Al₃N₂As (I4̄m2, no. 119) / DFT (PBEsol) / ρ_calc: 3.718 g/cm^3 / average nearest-neighbor distance: 2.019 angstrom / length of lattice vector a: 3.412 angstrom / unit cell dimension c: 14.11 angstrom / mean first-shell distance at the Al site: 1.954 angstrom
V₆CuAg₃ (Amm2, no. 38) / r2SCAN meta-GGA / ρ_calc: 8.051 g/cm^3 / average nearest-neighbor distance: 2.596 angstrom / length of lattice vector a: 4.300 angstrom / lattice parameter b: 4.302 angstrom / unit cell dimension c: 15.45 angstrom / Ag–neighbour distance averaged over the 13 closest atoms: 2.860 angstrom